* HfZrMo4O16 in C2: HSE03 (remark: doubtful: it includes the strain energy of another functional's geometry) mixing energy relative to HfMo2O8 and ZrMo2O8 in the C2/c structure 0.177 meV atom⁻¹